Q: What does scalar-relativistic r2SCAN give for an isolated neutral V–I atom pair (minimum-energy electronic state among those found)?
A: The energy of the next electron configuration found above the lowest at 0.35 Å separation is 0.94 eV, the energy of the next electron configuration found above the lowest at 0.6 Å separation is 0.39 eV, the energy of the next electron configuration found above the lowest at 0.7 Å separation is 0.64 eV, the energy of the next electron configuration found above the lowest at 1 Å separation is 0.66 eV, the energy of the next electron configuration found above the lowest at 1.1 Å separation is 0.92 eV and the energy of the next electron configuration found above the lowest at 1.2 Å separation is 0.44 eV.